Relaxed structures from a DFT study of a C vacancy near the interface of nitrided SiO2 on the polar faces of 4H-SiC

They can include metastable forms and reference structures, such as a clean host or a free molecule. Learned potentials proposed many of the starting structures, and made any amorphous part.

A periodic cell (C82H3N13O62Si122, charge -2), relaxed in HSE06:
282
Lattice="11.0972 0 0 -0.4268 11.089 0 -0.4669 -0.38 26.8402" pbc="T T T"
C 7.977 0.718 0.549
C 2.02 2.081 0.722
C 3.278 7.312 0.704
C 0.193 7.965 0.691
C 10.118 2.959 0.811
C 6.323 6.541 0.768
N 4.995 1.397 0.935
C 1.204 5.083 0.873
N 8.36 8.805 0.901
N 5.393 9.583 0.882
N 10.532 10.988 0.905
N 7.083 3.63 0.983
N 4.183 4.307 0.985
N 9.236 5.846 1.02
N 2.439 10.268 0.95
Si 9.717 1.15 1.323
Si 5.014 7.875 1.316
Si 1.981 8.57 1.349
Si 10.032 9.306 1.314
Si 7.09 10.023 1.279
Si 1.566 0.342 1.375
Si 6.669 1.923 1.367
Si 3.751 2.611 1.383
Si 0.755 3.357 1.437
Si 2.935 5.538 1.446
Si 8.033 7.097 1.427
Si 4.128 10.777 1.384
Si 8.763 4.158 1.452
Si 5.83 4.799 1.458
Si -0.173 6.271 1.486
C 1.564 0.401 3.249
C 9.665 1.151 3.21
C 6.699 1.876 3.246
C 4.979 7.795 3.217
C 1.98 8.516 3.234
C 10.11 9.257 3.213
C 7.115 10.049 3.194
C 3.703 2.615 3.263
C 0.736 3.36 3.29
C 8.818 4.109 3.308
C 5.844 4.852 3.313
C 2.872 5.588 3.304
C -0.132 6.309 3.325
C 7.964 7.077 3.291
C 4.13 10.753 3.257
Si 6.264 0.161 3.895
Si 3.277 0.893 3.897
Si 0.28 1.632 3.878
Si 8.394 2.372 3.901
Si 5.418 3.111 3.912
Si 2.443 3.852 3.926
Si 10.535 4.582 3.934
Si 7.544 5.349 3.942
Si 4.57 6.085 3.929
Si 1.578 6.808 3.925
Si 9.676 7.557 3.921
Si 6.684 8.319 3.884
Si 3.694 9.029 3.886
Si 0.706 9.757 3.879
Si 8.823 10.505 3.86
C 0.271 1.641 5.74
C 6.261 0.159 5.782
C 3.278 0.9 5.769
C 8.398 2.369 5.781
C 5.427 3.116 5.787
C 2.438 3.859 5.797
C 10.536 4.59 5.8
C 7.546 5.343 5.811
C 4.568 6.086 5.806
C 1.573 6.812 5.801
C 9.673 7.552 5.794
C 6.678 8.302 5.782
C 3.693 9.029 5.781
C 0.707 9.755 5.755
C 8.819 10.496 5.754
Si 1.552 0.406 6.353
Si 9.678 1.128 6.394
Si 6.697 1.878 6.429
Si 3.722 2.622 6.413
Si 0.724 3.353 6.408
Si 8.824 4.099 6.417
Si 5.84 4.843 6.439
Si 2.861 5.588 6.436
Si -0.14 6.322 6.424
Si 7.965 7.069 6.436
Si 4.974 7.811 6.442
Si 1.985 8.541 6.438
Si 10.104 9.273 6.418
Si 7.11 10.02 6.426
Si 4.12 10.758 6.428
C 1.53 0.427 8.169
C 9.679 1.115 8.258
C 6.704 1.88 8.307
C 3.74 2.63 8.27
C 0.73 3.356 8.271
C 8.824 4.098 8.279
C 5.839 4.843 8.319
C 2.865 5.593 8.306
C -0.145 6.32 8.289
C 7.966 7.061 8.318
C 4.968 7.809 8.325
C 1.975 8.543 8.315
C 10.102 9.265 8.291
C 7.102 10.013 8.311
C 4.114 10.766 8.305
Si -0.114 -0.099 8.923
Si 7.988 0.645 8.945
Si 2.041 2.09 8.865
Si 10.099 2.84 8.865
Si 7.128 3.607 8.945
Si 1.152 5.101 8.901
Si 9.258 5.814 8.941
Si 2.345 10.324 8.93
Si 4.994 1.392 8.959
Si 4.13 4.347 8.962
Si 6.251 6.574 8.959
Si 3.25 7.329 8.982
Si 0.275 8.032 8.971
Si 8.397 8.792 8.952
Si 5.375 9.538 8.973
C 2.114 1.979 10.692
C 10.116 2.814 10.705
C 8.034 0.638 10.834
C 5.063 1.438 10.844
C 7.158 3.618 10.831
C 1.164 5.066 10.753
C 9.255 5.786 10.831
C 6.247 6.575 10.847
C 8.386 8.788 10.84
C -0.438 10.932 10.79
C 4.138 4.355 10.864
C 3.221 7.347 10.884
C 0.214 7.951 10.867
C 5.336 9.545 10.871
Si 2.1 -0.116 11.144
Si 0.796 3.235 11.13
Si 9.819 1.095 11.422
Si 6.748 1.89 11.447
Si 8.89 4.046 11.427
Si 7.98 7.052 11.435
Si 3.701 2.591 11.46
Si 5.861 4.835 11.473
Si 2.825 5.573 11.491
Si -0.132 6.235 11.488
Si 4.94 7.799 11.501
Si 10.125 9.282 11.467
Si 7.09 10.023 11.46
Si 1.848 8.573 11.579
Si 4.057 10.867 11.552
C 0.775 3.275 12.855
C 9.773 1.148 13.319
C 6.72 1.88 13.322
C 8.927 4.034 13.34
C 8.006 7.048 13.301
C 7.127 10.008 13.349
C 3.706 2.591 13.389
C 5.915 4.828 13.385
C 2.831 5.492 13.427
C -0.124 6.219 13.441
C 4.967 7.726 13.421
C 10.134 9.294 13.396
C 1.952 8.442 13.468
C 4.169 10.718 13.454
C 1.623 0.382 13.754
Si 0.43 1.777 13.895
Si 8.457 2.337 13.903
Si 2.231 3.714 13.877
Si -0.341 4.341 13.87
Si 7.679 5.312 13.904
Si 9.695 7.565 13.95
Si 8.839 10.541 13.932
Si 6.283 0.157 13.972
Si 5.44 3.118 13.978
Si 4.557 5.961 14.037
Si 6.705 8.261 13.96
Si 3.677 8.979 13.963
Si 3.33 0.87 14.095
Si 1.565 6.697 14.102
Si 0.734 9.754 14.135
C 0.746 3.312 15.166
H 6.724 8.25 15.443
O 7.953 5.42 15.529
O 8.468 2.19 15.552
O 3.494 8.885 15.596
O 8.603 10.726 15.579
N 6.378 0.431 15.721
O 3.723 1.012 15.714
O 4.565 5.681 15.688
N 9.522 7.724 15.678
N 5.44 3.125 15.753
N 1.621 6.716 15.898
N 0.732 9.35 15.891
Si 8 0.763 16.179
Si 5.147 1.494 16.311
H 0.725 3.312 16.254
Si 2.127 8.364 16.294
Si 8.995 6.271 16.418
Si 5.024 4.499 16.711
O 10.342 5.381 16.739
Si -0.615 8.703 16.73
Si 0.598 6.193 17.195
O 6.104 5.176 17.735
O 8.233 6.728 17.746
O 8.011 0.884 17.769
O 3.923 3.926 17.814
O 0.002 7.603 17.776
O 2.587 8.333 17.834
O 5.018 1.565 17.943
O 9.758 9.62 17.868
Si 6.882 6.345 18.512
O 1.145 5.602 18.64
Si 4.024 2.589 18.729
O 5.987 7.686 18.682
O 0.296 0.616 18.805
O 2.559 1.933 18.917
Si 7.655 0.391 19.246
Si 10.017 10.447 19.214
Si 2.48 8.813 19.343
O 6.059 10.347 19.291
O 2.074 10.376 19.362
Si 1.744 0.705 19.525
Si 5.554 8.852 19.711
O 9.022 -0.236 19.802
O 7.429 5.826 19.941
Si 0.676 6.365 20.023
O 3.967 8.78 19.972
O 7.412 1.724 20.13
O 10.134 6.218 20.146
O 1.451 7.811 20.113
O 4.582 2.826 20.227
O -0.374 9.812 20.574
Si 8.794 5.52 20.749
O 8.912 3.89 20.85
O 1.44 0.865 21.128
O 6.234 8.482 21.125
Si 7.905 2.707 21.322
O 1.169 5.653 21.406
Si 5.109 2.629 21.731
Si 0.217 10.703 21.811
O 6.535 3.386 21.88
O 5.419 1.09 22.156
O 8.556 6.107 22.229
O 7.627 10.421 22.174
O 8.628 1.847 22.494
Si 6.615 9.217 22.488
O 10.539 0.103 22.754
O 3.988 3.139 22.763
O 1.259 9.95 22.8
Si 8.98 0.35 23.001
Si 1.274 5.789 23.002
O 5.327 9.83 23.237
O 7.324 8.154 23.429
Si 5.288 0.251 23.531
O 1.831 4.385 23.546
Si 7.721 6.605 23.493
O 2.313 6.935 23.457
O 6.391 5.706 23.691
O -0.109 6.123 23.755
O 3.733 0.228 23.885
Si 3.181 3.679 24.041
Si 2.031 10.384 24.16
O 8.637 0.036 24.569
O 4.567 7.332 24.65
O 6.155 0.874 24.767
O 4.188 4.7 24.784
Si 5.278 5.886 24.837
O 8.63 6.556 24.807
Si 2.975 7.542 24.79
O 2.55 9.074 24.921
O 1.506 0.164 25.122
O 2.642 2.554 25.067
Si 10.112 6.065 25.114
O -0.054 2.192 25.223
O 8.272 2.377 25.355
Si 7.608 0.876 25.52
O 9.959 4.486 25.478
Si 1.42 1.679 25.695
Si 9.728 2.928 25.842
O 2.547 6.737 26.135
O -0.307 7.16 26.135
O 6.085 5.918 26.222
H 0.782 4.716 26.624

A periodic cell (C165H6N26O124Si244, charge +2), relaxed in HSE06:
565
Lattice="10.6704 11.089 0 -11.524 11.089 0 -0.4669 -0.38 26.8402" pbc="T T T"
C -3.533 11.788 0.561
C 7.565 11.788 0.56
C 3.29 7.29 0.704
C 0.206 7.944 0.693
C -9.491 13.149 0.731
C 1.606 13.149 0.73
C 2.863 18.38 0.703
C -0.221 19.032 0.693
C -0.965 2.938 0.82
C -4.758 6.516 0.764
C -1.392 14.027 0.82
C -5.184 17.604 0.764
C 1.217 5.058 0.886
N -2.722 8.786 0.913
N 8.375 8.786 0.913
N -5.689 9.566 0.895
N 5.408 9.566 0.895
N -0.551 10.969 0.923
N 10.546 10.969 0.922
C 0.79 16.147 0.886
N -1.848 5.822 1.035
N -8.644 10.248 0.966
N 2.453 10.248 0.968
N -6.515 12.465 0.952
N 4.582 12.465 0.951
N -4.426 14.695 0.998
N 6.671 14.695 0.997
N -7.328 15.372 1
N 3.77 15.372 0.999
N -2.275 16.911 1.034
Si -6.069 7.854 1.299
Si 5.029 7.852 1.296
Si 1.993 8.548 1.342
Si -1.05 9.286 1.309
Si -3.993 10.008 1.272
Si 7.107 10.007 1.27
Si -1.793 12.223 1.323
Si 9.306 12.222 1.323
Si 1.566 19.638 1.345
Si -1.475 20.375 1.31
Si 0.768 3.33 1.44
Si -2.319 4.134 1.449
Si 2.948 5.515 1.44
Si -3.05 7.075 1.418
Si -6.957 10.757 1.383
Si 4.142 10.758 1.378
Si -9.944 11.412 1.375
Si 1.152 11.413 1.371
Si -4.84 12.989 1.367
Si 6.259 12.99 1.365
Si -7.762 13.676 1.381
Si 3.335 13.678 1.378
Si 0.34 14.42 1.439
Si -2.747 15.223 1.449
Si 2.521 16.606 1.44
Si -3.476 18.164 1.418
Si -0.159 6.247 1.481
Si -5.679 15.865 1.452
Si 5.418 15.867 1.452
Si -0.586 17.337 1.482
C -6.104 7.773 3.214
C 4.995 7.772 3.213
C 1.992 8.496 3.244
C -0.971 9.237 3.225
C -3.967 10.029 3.202
C 7.131 10.028 3.201
C -1.839 12.221 3.23
C 9.258 12.221 3.229
C 1.566 19.585 3.243
C -1.397 20.326 3.224
C 0.748 3.333 3.309
C -2.265 4.087 3.317
C 2.883 5.564 3.311
C -0.119 6.287 3.336
C -3.119 7.057 3.295
C -6.955 10.733 3.269
C 4.143 10.733 3.268
C -9.944 11.467 3.266
C 1.152 11.468 3.266
C -4.812 12.944 3.26
C 6.286 12.945 3.259
C -7.809 13.679 3.277
C 3.288 13.681 3.276
C 0.321 14.422 3.309
C -2.691 15.175 3.318
C -5.666 15.917 3.319
C 5.431 15.918 3.319
C 2.457 16.654 3.31
C -0.546 17.376 3.334
C -3.545 18.145 3.294
Si 0.301 1.603 3.893
Si 2.455 3.827 3.921
Si -0.549 4.559 3.93
Si -3.54 5.329 3.93
Si 4.585 6.061 3.912
Si 1.591 6.785 3.912
Si -1.409 7.537 3.911
Si -4.4 8.298 3.868
Si 6.701 8.297 3.866
Si -7.388 9.005 3.873
Si 3.712 9.003 3.863
Si 0.72 9.738 3.873
Si -2.26 10.486 3.852
Si 8.841 10.486 3.853
Si -5.248 11.229 3.889
Si 5.854 11.23 3.882
Si -8.237 11.958 3.902
Si 2.861 11.961 3.892
Si -0.128 12.694 3.889
Si -3.117 13.441 3.899
Si 7.983 13.441 3.898
Si -6.096 14.177 3.907
Si 5.002 14.18 3.904
Si 2.028 14.92 3.919
Si -0.976 15.65 3.931
Si -3.966 16.417 3.93
Si 4.157 17.154 3.913
Si 1.164 17.877 3.916
Si -1.834 18.627 3.913
Si 0.296 20.827 3.881
C 0.3 1.607 5.787
C 2.448 3.834 5.807
C -0.547 4.569 5.812
C -3.539 5.325 5.812
C 4.581 6.062 5.802
C 1.588 6.789 5.811
C -1.41 7.537 5.801
C -4.403 8.283 5.779
C 6.695 8.282 5.778
C -7.387 9.004 5.782
C 3.712 9.003 5.78
C 0.726 9.736 5.781
C -2.261 10.479 5.762
C 8.836 10.479 5.762
C -5.248 11.226 5.791
C 5.853 11.228 5.791
C -8.234 11.962 5.797
C 2.864 11.964 5.795
C -0.127 12.697 5.79
C -3.111 13.438 5.794
C 7.986 13.44 5.793
C -6.091 14.181 5.798
C 5.006 14.183 5.797
C 2.021 14.924 5.806
C -0.974 15.657 5.812
C -3.966 16.413 5.812
C 4.154 17.153 5.802
C 1.161 17.88 5.807
C -1.836 18.626 5.801
C 0.3 20.825 5.78
Si 0.737 3.333 6.409
Si -2.264 4.084 6.406
Si 2.879 5.558 6.414
Si -0.132 6.302 6.408
Si -3.122 7.051 6.418
Si -6.104 7.786 6.418
Si 5 7.778 6.411
Si 2.008 8.511 6.393
Si -0.986 9.257 6.406
Si -3.972 9.998 6.406
Si 7.134 9.996 6.403
Si -6.957 10.728 6.414
Si 4.147 10.731 6.379
Si -9.942 11.458 6.399
Si 1.154 11.462 6.371
Si -1.838 12.197 6.393
Si 9.265 12.198 6.394
Si -4.817 12.947 6.418
Si 6.283 12.953 6.413
Si -7.795 13.687 6.412
Si 3.303 13.697 6.405
Si 0.311 14.428 6.408
Si -2.69 15.172 6.407
Si -5.67 15.909 6.421
Si 5.426 15.916 6.42
Si 2.45 16.656 6.414
Si -0.554 17.394 6.41
Si -3.543 18.137 6.417
Si 1.581 19.603 6.423
Si -1.405 20.346 6.411
C -1.408 1.104 8.275
C 0.737 3.337 8.295
C -2.269 4.09 8.282
C -5.249 4.823 8.312
C 2.878 5.563 8.298
C -0.132 6.31 8.29
C -3.116 7.046 8.315
C -6.105 7.779 8.312
C 4.994 7.776 8.31
C -9.092 8.512 8.323
C 2.006 8.507 8.336
C -0.979 9.261 8.308
C -3.97 9.995 8.304
C 7.126 9.995 8.303
C -6.958 10.727 8.313
C 4.152 10.731 8.316
C -9.94 11.454 8.281
C 1.157 11.458 8.291
C -1.83 12.19 8.278
C -4.816 12.951 8.31
C 6.28 12.953 8.308
C -7.79 13.693 8.293
C 3.307 13.696 8.292
C 0.311 14.424 8.297
C -2.696 15.177 8.282
C -5.675 15.91 8.313
C 2.452 16.653 8.296
C -0.56 17.398 8.289
C -3.543 18.134 8.314
C -1.406 20.35 8.308
Si 2.442 10.237 8.773
Si -1.004 2.837 8.863
Si -3.965 3.598 8.931
Si 1.163 5.092 8.886
Si -1.832 5.805 8.928
Si -4.827 6.55 8.942
Si 3.3 7.268 8.944
Si 0.278 8.018 8.938
Si -2.692 8.772 8.937
Si -5.68 9.496 8.945
Si 5.433 9.484 8.932
Si -11.639 10.983 8.933
Si -0.553 10.979 8.926
Si -3.54 11.716 8.931
Si 7.563 11.719 8.929
Si -6.526 12.454 8.938
Si 4.576 12.473 8.925
Si -9.487 13.165 8.885
Si 1.613 13.182 8.879
Si -1.433 13.927 8.861
Si -4.392 14.68 8.934
Si -7.377 15.412 8.945
Si 3.719 15.426 8.945
Si 0.739 16.191 8.885
Si -2.254 16.893 8.93
Si -5.246 17.63 8.941
Si -0.134 19.112 8.949
Si -3.108 19.859 8.935
Si -7.81 7.283 8.955
Si -8.668 10.236 8.953
C -1.014 2.835 10.712
C 1.634 13.143 10.746
C -9.477 13.156 10.746
C -1.438 13.922 10.711
C 0.741 16.196 10.747
C -3.963 3.599 10.827
C 1.165 5.11 10.75
C -1.826 5.805 10.832
C -4.823 6.546 10.838
C 0.277 8.032 10.849
C -2.682 8.781 10.832
C 8.406 8.78 10.829
C -5.684 9.485 10.846
C 5.39 9.479 10.835
C -11.634 10.992 10.838
C -0.515 10.979 10.836
C -3.53 11.719 10.83
C 7.557 11.723 10.827
C -6.529 12.456 10.833
C 4.55 12.457 10.822
C -4.385 14.687 10.829
C -2.253 16.89 10.832
C -5.251 17.635 10.838
C -7.819 7.271 10.861
C 3.284 7.284 10.854
C -8.675 10.229 10.864
C -7.376 15.423 10.856
C 3.72 15.42 10.855
C -0.151 19.106 10.858
Si 0.731 3.328 11.14
Si 0.294 14.436 11.14
Si -1.385 1.144 11.434
Si -2.23 4.061 11.438
Si -3.112 7.049 11.436
Si -1.825 12.244 11.441
Si -4.825 12.964 11.441
Si 6.286 12.967 11.44
Si -2.662 15.156 11.437
Si -3.533 18.136 11.435
Si -5.232 4.827 11.48
Si 2.838 5.52 11.499
Si -0.126 6.254 11.498
Si 4.996 7.742 11.503
Si -6.115 7.754 11.494
Si 1.948 8.361 11.534
Si -9.115 8.497 11.485
Si -0.995 9.278 11.486
Si -3.984 9.999 11.455
Si 7.127 10.006 11.455
Si -6.96 10.727 11.461
Si 4.219 10.758 11.483
Si -9.934 11.483 11.502
Si -7.82 13.687 11.463
Si 3.282 13.708 11.47
Si -5.657 15.909 11.481
Si 2.417 16.636 11.491
Si -0.55 17.369 11.489
Si -1.407 20.372 11.475
Si 1.082 11.576 11.568
C 0.731 3.33 12.864
C 0.307 14.416 12.862
C -1.374 1.172 13.331
C -3.102 7.06 13.296
C -3.992 10.01 13.338
C 7.1 10.011 13.333
C -6.963 10.713 13.349
C 4.115 10.71 13.335
C -1.798 12.259 13.333
C -4.842 12.975 13.307
C 6.25 12.976 13.302
C -3.527 18.15 13.296
C -2.197 4.05 13.353
C -5.193 4.833 13.391
C 2.822 5.502 13.427
C -0.131 6.253 13.441
C -6.133 7.722 13.413
C 4.966 7.72 13.413
C -9.134 8.485 13.367
C 1.964 8.495 13.363
C -0.991 9.314 13.382
C -7.838 13.703 13.368
C 3.259 13.705 13.367
C -2.621 15.138 13.352
C -5.618 15.921 13.392
C 2.394 16.592 13.426
C -0.556 17.342 13.439
C -1.417 20.404 13.381
C -9.935 11.507 13.488
C 1.166 11.5 13.488
Si 0.357 1.837 13.887
Si -2.691 2.357 13.924
Si 2.207 3.727 13.884
Si -0.378 4.374 13.898
Si -3.434 5.334 13.922
Si -7.419 8.984 13.928
Si 3.687 8.973 13.927
Si -2.308 10.555 13.948
Si 8.801 10.556 13.943
Si -5.275 11.253 13.947
Si 5.835 11.259 13.942
Si -0.089 12.945 13.897
Si -3.126 13.45 13.926
Si 1.781 14.834 13.882
Si -0.805 15.48 13.891
Si -3.858 16.423 13.924
Si -1.43 7.582 13.96
Si -4.405 8.265 13.969
Si 6.703 8.263 13.969
Si -8.191 11.978 14.004
Si 2.908 11.994 14.005
Si -6.105 14.217 13.993
Si 4.995 14.224 13.995
Si -1.848 18.675 13.958
Si -6.549 5.964 14.058
Si 4.554 5.952 14.061
Si 1.559 6.709 14.1
Si -10.381 9.743 14.067
Si 0.7 9.737 14.072
Si 1.137 17.827 14.086
C 0.731 3.297 15.179
C 0.309 14.391 15.178
H -4.385 8.261 15.448
H 6.705 8.267 15.447
O -3.133 5.458 15.529
O -7.617 8.943 15.546
O 3.467 8.95 15.536
O -3.559 16.548 15.53
O -2.722 2.188 15.557
O -2.551 10.743 15.575
O 8.533 10.739 15.57
O -7.884 12.065 15.623
O 3.209 12.056 15.617
O -3.131 13.278 15.559
O 4.543 5.672 15.693
N -1.595 7.784 15.666
N -5.226 11.508 15.684
N 5.858 11.502 15.675
N -6.15 14.197 15.749
N 4.941 14.195 15.748
O 4.118 16.759 15.691
N -2.022 18.874 15.665
N 0.73 9.43 15.801
N 0.307 20.516 15.805
N 1.633 6.803 15.861
N 1.205 17.888 15.858
Si -3.608 11.848 16.195
Si 7.484 11.843 16.191
H 0.715 3.268 16.266
Si -8.97 8.442 16.289
Si 2.122 8.445 16.297
Si -6.471 12.56 16.293
Si 4.622 12.561 16.293
H 0.292 14.355 16.265
Si -2.109 6.325 16.433
Si -2.529 17.415 16.431
O -0.733 5.455 16.687
Si -0.627 8.784 16.697
Si -6.508 15.585 16.741
Si 4.586 15.589 16.741
O -1.156 16.539 16.68
Si -1.046 19.871 16.695
Si 0.608 6.262 17.185
Si 0.185 17.351 17.18
O -4.967 5.183 17.702
O -2.874 6.776 17.747
O 0.037 7.695 17.709
O -5.394 16.274 17.7
O -3.296 17.861 17.747
O -0.401 18.776 17.713
O -8.518 8.436 17.813
O 2.584 8.454 17.814
O -1.313 9.708 17.823
O -3.615 11.96 17.769
O 7.461 11.956 17.763
O -7.594 15.021 17.841
O 3.501 15.019 17.84
O -1.738 20.798 17.819
O -6.621 12.611 17.904
O 4.464 12.605 17.901
Si -4.217 6.351 18.529
Si -4.639 17.439 18.528
O 1.155 5.664 18.605
O 0.728 16.75 18.604
O -5.133 7.673 18.699
O 5.969 7.674 18.697
O 0.278 0.668 18.829
O -0.145 11.752 18.829
Si -7.527 13.675 18.76
Si 3.567 13.676 18.762
O -9.009 13.078 18.954
O 2.084 13.08 18.959
Si -1.081 10.482 19.223
Si -1.507 21.572 19.217
O -5.071 10.336 19.309
O 6.022 10.336 19.314
Si -3.906 11.467 19.273
Si 7.188 11.466 19.272
Si -8.636 8.86 19.353
Si 2.465 8.864 19.361
O -9.032 10.425 19.37
O 2.072 10.429 19.384
Si -9.804 11.836 19.569
Si 1.293 11.837 19.577
Si -5.566 8.84 19.74
Si 5.536 8.836 19.743
O -2.526 10.831 19.771
O 8.569 10.832 19.763
O -3.648 5.804 19.926
O -4.075 16.891 19.927
Si 0.683 6.377 20.033
O -7.156 8.776 19.975
O 3.945 8.769 19.978
Si 0.255 17.466 20.028
O -0.951 6.205 20.119
O 1.425 7.84 20.075
O -4.11 12.81 20.137
O 6.988 12.811 20.134
O -1.379 17.292 20.12
O 0.997 18.928 20.077
O -6.906 13.874 20.226
O 4.194 13.872 20.224
O -0.374 9.831 20.564
O -0.804 20.922 20.562
Si -2.287 5.505 20.752
Si -2.714 16.593 20.752
O -2.17 3.878 20.851
O -2.597 14.966 20.853
O -4.887 8.464 21.146
O 6.215 8.461 21.148
O -10.101 11.967 21.167
O 0.989 11.97 21.172
Si -3.181 2.701 21.334
Si -3.607 13.789 21.337
O 1.196 5.671 21.398
O 0.768 16.758 21.396
Si -6.395 13.698 21.747
Si 4.703 13.699 21.747
Si -10.885 10.695 21.831
Si 0.209 10.693 21.835
O -4.978 14.469 21.888
O 6.12 14.471 21.886
O -2.525 6.109 22.221
O -3.481 10.413 22.16
O 7.622 10.412 22.158
O -6.081 12.163 22.175
O 5.018 12.164 22.175
O -2.953 17.198 22.22
O -2.46 1.833 22.498
Si -4.482 9.205 22.505
Si 6.621 9.205 22.506
O -2.885 12.921 22.499
O -0.566 0.07 22.774
O -9.836 9.93 22.8
O 1.263 9.93 22.802
O -0.997 11.152 22.778
O -7.53 14.209 22.759
O 3.567 14.209 22.757
Si 1.298 5.777 23.004
Si -2.554 11.418 23.004
Si 8.547 11.42 23.002
Si 0.87 16.867 23
O -5.76 9.816 23.271
O 5.341 9.817 23.269
O -3.749 8.148 23.433
O 7.351 8.149 23.436
O 1.842 4.365 23.532
Si -3.362 6.598 23.491
O 2.345 6.915 23.462
O 1.415 15.455 23.53
Si -3.788 17.686 23.491
O 1.917 18.003 23.461
Si -6.234 11.326 23.551
Si 4.866 11.326 23.55
O -4.695 5.702 23.687
O -5.123 16.793 23.686
O -0.087 6.111 23.754
O -0.515 17.199 23.753
O -7.793 11.302 23.886
O 3.307 11.301 23.886
Si 3.191 3.663 24.037
Si 2.764 14.753 24.035
Si -9.061 10.362 24.162
Si 2.038 10.362 24.163
O -2.905 11.104 24.57
O 8.194 11.104 24.568
O -6.512 7.318 24.697
O 4.585 7.318 24.703
O 4.197 4.685 24.783
Si -5.804 5.865 24.837
Si 5.294 5.865 24.838
O -2.452 6.533 24.806
Si -8.108 7.525 24.798
Si 2.991 7.525 24.8
O -5.382 11.957 24.798
O 5.717 11.957 24.797
O 3.771 15.773 24.782
O -2.88 17.619 24.807
O -8.543 9.054 24.931
O 2.555 9.054 24.933
Si -0.969 6.047 25.107
O -10.007 11.229 25.136
O 1.092 11.229 25.137
O -8.873 13.634 25.077
O 2.223 13.634 25.075
Si -1.395 17.136 25.106
O -0.045 2.17 25.234
O -0.473 13.256 25.233
O -2.817 2.362 25.371
O -3.245 13.451 25.371
O -1.117 4.472 25.495
Si -3.919 11.953 25.52
Si 7.181 11.953 25.518
O -1.542 15.56 25.494
Si 1.433 1.659 25.689
Si 1.006 12.749 25.688
Si -1.357 2.912 25.84
Si -1.785 14.001 25.84
O 2.539 6.717 26.144
O -0.297 7.137 26.145
O 2.114 17.806 26.142
O -0.724 18.225 26.144
O -4.989 5.87 26.227
O -5.414 16.957 26.227
H 0.788 4.683 26.637
H 0.361 15.772 26.637
